Computed values

[DFT-r2SCAN] Sn₂HfPb₃O₉ (space group #65): calculated density = 9.528 g/cm3, mean NN distance = 2.189 angstrom, lattice parameter a = 5.781 angstrom, lattice parameter b = 17.36 angstrom, lattice parameter c = 4.105 angstrom, mean bond length between the Sn site and its 6 nearest neighbours = 2.044 angstrom
[optB88-vdW] PbSiC₂ (space group #115): atomic volume = 14 Å^3/atom